Formula	Method	Remark	Minimum activation energy for surface diffusion by hopping [eV]	Surface exchange barrier [eV]
a single Ru adatom on Cu(111) with Sb in a quarter of its top layer	RPBE	not checked against measurements; the adatom is metastable, as it's lower once it enters or rearranges the surface; the added element's arrangement is assumed	0.366	0.645